When the reaction NH2(surface) + 1/2 Br2(g) → Br(surface) + 1/2 N2(g) + H2(g) on GaN(0001), with NH2 on three in four of the top Ga atoms and NH3 on the rest, after replacing 8.6 NH2 per nm² by Br (1.05 nm² cell) is calculated with r2SCAN+rVV10 (remark: not checked against measurements; a rebuilt layer, which a real surface needn't reach; the polar slab has an unscreened field), the mean energy change of the reaction on going from zero to this coverage is -0.16 eV. When the reaction 1/2 O2(g) → O(surface) on H-passivated Ge(110), one H per top Ge, with 26.5 nm⁻² O added by adsorption (surface area of 1.36 nm² per cell) is calculated with RPBE//r2SCAN+rVV10 (remark: r2SCAN+rVV10 missed its lab check on metals; a rebuilt layer, which a real surface needn't reach), the mean energy change of the reaction on going from zero to this coverage is -2.15 eV and the ΔEr averaged over the coverage interval starting at 17.7 nm⁻² and ending at this coverage is -2.03 eV. We ran RPBE//r2SCAN+rVV10 on the reaction 1/2 F2(g) → F(surface) on 16.3 F atoms nm⁻² on initially bare Si0.5Ge0.5(100) with p(2×2) buckled dimers (surface area of 1.23 nm² per cell) (remark: r2SCAN+rVV10 missed its lab check on metals; a rebuilt layer, which a real surface needn't reach; one random arrangement of the alloy) and found that its ΔEr averaged over the coverage interval starting at 13.1 nm⁻² and ending at this coverage is -3.35 eV. We ran RPBE//r2SCAN+rVV10 on the reaction HF(g) → HF(surface, split or whole) on rearranged form of amorphous SiO2 with F, after adsorbing 5.5 HF per nm² (1.45 nm² cell) (remark: not checked against measurements; a rebuilt layer, which a real surface needn't reach; one patch of a glass that a learned potential made) and found that its ΔEr averaged over the coverage interval starting at 4.1 nm⁻² and ending at this coverage is -0.53 eV. We ran r2SCAN+rVV10 on the reaction 1/2 O2(g) → O(surface) on bare ZrN(100) following oxygen adsorption, 19.1 × 10¹⁴ cm⁻² O added (surface area of 0.84 nm² per cell) (remark: not checked against measurements; a rebuilt layer, which a real surface needn't reach; the slab may be too thin) and found that its mean energy change of the reaction on going from zero to this coverage is -3.70 eV and its ΔEr averaged over the coverage interval starting at 14.3 nm⁻² and ending at this coverage is -2.96 eV. When the reaction OH(surface) + HBr(g) → Br(surface) + H2O(g) on hydroxylated bixbyite Y2O3(111) surface bearing 3.1 bridging OH/nm², after 1.0 OH/nm² were substituted by Br (surface area of 1.94 nm² per cell) is calculated with HSE06//r2SCAN+rVV10 (remark: not checked against measurements), the mean energy change of the reaction on going from zero to this coverage is -1.21 eV and the ΔEr averaged over the coverage interval starting at 0.5 nm⁻² and ending at this coverage is -1.19 eV. We ran r2SCAN+rVV10 on the reaction N(g) → N(surface) on N-covered Nb(110) at a coverage of 9.8 N atoms/nm², starting from the clean surface (surface area of 0.92 nm² per cell) (remark: this method missed its lab check; a rebuilt layer, which a real surface needn't reach) and found that its mean energy change of the reaction on going from zero to this coverage is -7.70 eV. We ran RPBE//r2SCAN+rVV10 on the reaction OH(surface) + 1/2 Cl2(g) → Cl(surface) + 1/2 O2(g) + 1/2 H2(g) on Si(111), with one OH on each top Si atom, after replacing 0.9 OH per nm² by Cl (1.15 nm² cell) (remark: r2SCAN+rVV10 missed its lab check on metals) and found that its mean energy change of the reaction on going from zero to this coverage is 1.30 eV. We ran r2SCAN+rVV10 on the reaction Cl(g) → Cl(surface) on Cl-covered Ta(110) at a coverage of 1.1 Cl atoms/nm², starting from the clean surface (surface area of 0.92 nm² per cell) (remark: this method missed its lab check) and found that its mean energy change of the reaction on going from zero to this coverage is -5.04 eV. When the reaction H(surface) + HCl(g) → Cl(surface) + H2(g) on diamond(111), with one H on each top C atom, after replacing 4.6 H per nm² by Cl (surface area of 0.88 nm² per cell) is calculated with HSE06//r2SCAN+rVV10 (remark: r2SCAN+rVV10 missed its lab check on metals), the mean energy change of the reaction on going from zero to this coverage is 0.95 eV and the ΔEr averaged over the coverage interval starting at 1.1 nm⁻² and ending at this coverage is 0.97 eV. When the reaction HCl(g) → HCl(surface, split or whole) on HCl-covered rutile GeO2(110) (3.7 HCl/nm², initially bare) (surface area of 1.07 nm² per cell) is calculated with rev-vdW-DF2//r2SCAN+rVV10 (remark: not checked against measurements; sensitive to the slab's thickness), the mean energy change of the reaction on going from zero to this coverage is -1.37 eV and the ΔEr averaged over the coverage interval starting at 2.8 nm⁻² and ending at this coverage is -0.87 eV. When the reaction HBr(g) → Br(surface) + 1/2 H2(g) on Br-covered Pd(111) at a coverage of 3.8 Br atoms/nm², starting from the clean surface (surface area of 0.79 nm² per cell) is calculated with RPBE//r2SCAN+rVV10 (remark: r2SCAN+rVV10 missed its lab check; its electronic state is in doubt; r2SCAN+rVV10's magnetism here may be an artefact), the mean energy change of the reaction on going from zero to this coverage is -0.79 eV. When the reaction 1/2 H2(g) → H(surface) on initially bare InP(110), after adsorbing 12.2 H per nm² (1.47 nm² cell) is calculated with HSE06//r2SCAN+rVV10 (remark: r2SCAN+rVV10 missed its lab check on metals; a rebuilt layer, which a real surface needn't reach), the ΔEr averaged over the coverage interval starting at 10.9 nm⁻² and ending at this coverage is 0.37 eV. We ran rev-vdW-DF2//r2SCAN+rVV10 on the reaction HF(g) → F(surface) + 1/2 H2(g) on initially bare Au(111), after adsorbing 3.4 F per nm² (0.87 nm² cell) (remark: r2SCAN+rVV10 missed its lab check) and found that its mean energy change of the reaction on going from zero to this coverage is 1.02 eV. We ran RPBE//r2SCAN+rVV10 on the reaction 1/2 I2(g) → I(surface) on I-covered Ru(10-10) at a coverage of 1.1 I atoms/nm², starting from the clean surface (surface area of 0.92 nm² per cell) (remark: r2SCAN+rVV10 missed its lab check; r2SCAN+rVV10's magnetism here may be an artefact) and found that its mean energy change of the reaction on going from zero to this coverage is -1.90 eV. We ran r2SCAN+rVV10 on the reaction HF(g) → F(surface) + 1/2 H2(g) on (100) face of cubic TaN carrying 5.2 adsorbed fluorine atoms per nm², with no adsorbates beforehand (surface area of 0.77 nm² per cell) (remark: not checked against measurements; r2SCAN+rVV10's magnetism here may be an artefact; the starting surface has a lower form) and found that its mean energy change of the reaction on going from zero to this coverage is -2.06 eV. When the reaction O(surface) + 2 HF(g) → 2 F(surface) + H2O(g) on initially bare rutile-phase SnO2(110) with O replaced by F (2 F per O) at an areal density of 4.7 O nm⁻² (surface area of 1.29 nm² per cell) is calculated with RPBE//r2SCAN+rVV10 (remark: not checked against measurements; sensitive to the slab's thickness), the mean energy change of the reaction on going from zero to this coverage is -1.17 eV and the ΔEr averaged over the coverage interval starting at 3.1 nm⁻² and ending at this coverage is -0.83 eV.